Computed values

SnLa4P2 (space group Cmcm); r²SCAN+rVV10; average volume of lanthanum atoms by Bader partitioning 26.7 Å^3; average volume of tin atoms by Bader partitioning 47.4 Å^3; average volume of phosphorus atoms by Bader partitioning 32.9 Å^3
Cs2KRhI6 (space group Fm-3m); r²SCAN+rVV10 shifted to the HSE06 gap; long-wavelength refractive index 2.10; ε_∞ 4.39; optical constant n at 589 nm 2.33; energy at which direct absorption first reaches 1 per micrometre 2.45 eV; computed E_onset − E_g 0.52 eV; energy at which direct absorption first reaches 10 per micrometre 2.64 eV